First-principles data

Neutral As<sub>i</sub> in Ga<sub>5</sub>As<sub>4</sub>Sb [I-4, #82] (40-atom supercell) was studied in evGW0@r2SCAN, where its calculated widest gap near the Fermi level equals 0.521 eV and its calculated gap between filled and empty levels equals 0.521 eV. Within B3PW91, neutral V<sub>P</sub> (next to 4 Ga) in Ga<sub>3</sub>AlP<sub>3</sub>Sb [R3m, #160] (32-atom supercell) is found to have a calculated gap between filled and empty levels of 0.000 eV. Within DFT (PBEsol), O substituting for F in SrMoF6 [R-3] (4.17% O) is found to have a lattice constant a of 6.143 Å, a lattice constant c of 15.04 Å, a mean distance from the doped site to its nearest neighbour of 1.698 Å and a change in volume per atom of -0.224 %. Within vdW-DF3-opt2, CsKH<sub>2</sub>Br<sub>4</sub> [I422, #97] is found to have a volume of 30 Å³/atom. The (10-10) surface of Au2Cu3InSn6 [P-3m1] (11.2 Å film) was studied in HSE12, where its work function equals 4.3 eV. Within DFT (PBEsol), the (100) surface of Rb5Cl4I [C2/m] (13.7 Å film) is found to have an electron affinity of 1.1 eV. Within DFT (PBEsol), Sr<sub>8</sub>Pd<sub>12</sub>Cu<sub>4</sub>SnSb<sub>15</sub> [Imm2, #44] is found to have a density of states within about 0.4 eV of the Fermi level of 0.397 states/eV per atom. HfZr<sub>4</sub>Se<sub>10</sub> [C2/m, #12] was studied in rVV10, where its calculated widest gap near the Fermi level equals 0.246 eV and its calculated gap between filled and empty levels equals 0.246 eV. TaCuGa<sub>2</sub> [P4/mmm, #123] was studied in vdW-DF3-opt2, where its density of states within about 0.4 eV of the Fermi level equals 0.242 states/eV per atom. Within HSE03, Sb<sub>Ge</sub> in NbNiGe [I4/mmm, #139] (1 out of 10) is found to have a density of states within about 0.4 eV of the Fermi level of 0.513 states/eV per atom. Neutral V<sub>Br</sub> (next to 2 Mg) in CsRb<sub>2</sub>MgBr<sub>5</sub> [Immm, #71] (36-atom supercell) was studied in optB88-vdW (remark: doubtful), where its net spin moment of the cell equals 0.000 μB and its largest spin moment on one atom equals 0.000 μB. Neutral Vac<sub>Al</sub> in VAl<sub>12</sub> [Im-3, #204] (52-atom supercell) was studied in DFT (LDA), where its density of states within about 0.4 eV of the Fermi level equals 0.547 states/eV per atom and its largest spin moment on one atom equals 0.000 μB. Neutral V<sub>Co</sub> in Ru<sub>2</sub>RhCoAl<sub>4</sub> [R-3m, #166] (32-atom supercell) was studied in DFT (r2SCAN), where its density of states within about 0.4 eV of the Fermi level equals 0.384 states/eV per atom. Within DFT (r2SCAN), SrCd<sub>6</sub>Ag<sub>4</sub> [P-6m2, #187] is found to have a volume of 22 Å³/atom. Within DFT (PBEsol), Ti<sub>4</sub>MnCo<sub>5</sub> [P4/mmm, #123] is found to have an energy of formation of -0.3 eV/atom. the Ag<sub>5</sub>SF<sub>4</sub> (1 1 0) surface [I4/m, #87] (slab thickness = 11.0 Å) was studied in DFT (PBEsol), where its work function equals 6.9 eV. the BaPt<sub>2</sub>Sb<sub>2</sub> (1 1 0) surface [C2/m, #12] (slab thickness = 9.5 Å) was studied in r2SCAN+rVV10+SOC (remark: doubtful: it includes the strain energy of another functional's geometry), where its surface energy equals 0.8 J/m2. Ta<sub>Ti</sub> in Ti<sub>2</sub>C [I4<sub>1</sub>/amd, #141] (1 out of 16) was studied in BEEF-vdW, where its density of states within about 0.4 eV of the Fermi level equals 0.583 states/eV per atom. A neutral Al vacancy (15-fold site) in Fe5Al3B2 [P4/mbm] (40-atom cell) was studied in hybrid DFT (HSE06), where its density of states within about 0.4 eV of the Fermi level equals 0.265 states/eV per atom, its spin polarisation near the Fermi level equals -19.86 % and its largest spin moment on one atom equals 2.432 μB. Cs2NaAs [P63/mmc] was studied in DFT (PBEsol) (remark: doubtful: it relaxed to a cell whose proportions differ from the given one's by over 8%), where its energy of formation equals -0.4 eV/atom. Experiment gives In2S3 (β, I41/amd) a band gap of 2.0 eV. In2S3 [R-3c] was studied in DFT (PBEsol), where its calculated widest gap near the Fermi level equals 0.449 eV and its calculated gap between filled and empty levels equals 0.449 eV. Within DFT (PBEsol), neutral V<sub>Mn</sub> in MnCoPdNi [P4<sub>2</sub>/mmc, #131] (relative to the pure elements, supercell of 32 atoms) is found to have a defect formation energy of 2.0 eV. Within DFT (LDA), Y<sub>3</sub>PtZn<sub>3</sub>Si<sub>2</sub> [P-62m, #189] (remark: doubtful: it includes the strain energy of another functional's geometry) is found to have an energy of formation of -0.8 eV/atom. Neutral V<sub>W</sub> (site 1 of 3) in TaW<sub>7</sub> [P-4m2, #115] (32-atom supercell) was studied in DFT (PBEsol), where its density of states within about 0.4 eV of the Fermi level equals 0.637 states/eV per atom. Neutral V<sub>O</sub> (next to 4 Zn) in CdZn<sub>3</sub>SnO<sub>6</sub> [R3m, #160] (33-atom supercell) was studied in hybrid DFT (HSE06), where its calculated widest gap near the Fermi level equals 0.947 eV and its calculated gap between filled and empty levels equals 0.052 eV. Within AM05, neutral V<sub>Cd</sub> (site 1 of 2) in MgCd<sub>2</sub>Te<sub>3</sub> [P2<sub>1</sub>, #4] (24-atom supercell) (remark: doubtful: the moment doesn't fit the electron count, so bands are partly filled on this k-mesh) is found to have a net spin moment of the cell of 0.936 μB and a largest spin moment on one atom of 0.118 μB. Within DFT (PBEsol), the (001) surface of SnGe2 [I41/amd] (4.5 Å film, hydrogen-capped) is found to have an ionization energy of 5.2 eV. Within DFT (PBEsol), Sc<sub>2</sub>ZrO [P6<sub>3</sub>/mmc, #194] (remark: without LO-TO splitting) is found to have a top optical phonon of 400 cm-1. The (110) surface of Li2PtAl [F-43m] (8.5 Å film) was studied in DFT (r2SCAN), where its density of states within about 0.2 eV of the Fermi level equals 0.333 states/eV per atom. Within DFT (PBEsol), Ir<sub>7</sub>Rh [Fm-3m, #225] is found to have a density of states within about 0.4 eV of the Fermi level of 0.994 states/eV per atom. Ti4C2PSe [P-6m2] was studied in r2SCAN+SOC, where its calculated band gap equals 0.0 eV. Within DFT (PBEsol), SrB<sub>2</sub>C<sub>2</sub> [P4/mbm, #127] is found to have an elastic constant C44 of 57.36 GPa, a Poisson's ratio (Hill average) of 0.215, a longitudinal speed of sound in a polycrystal of 8.261 km/s, a transverse speed of sound in a polycrystal of 4.974 km/s and an elastic Debye temperature of 722.3 K.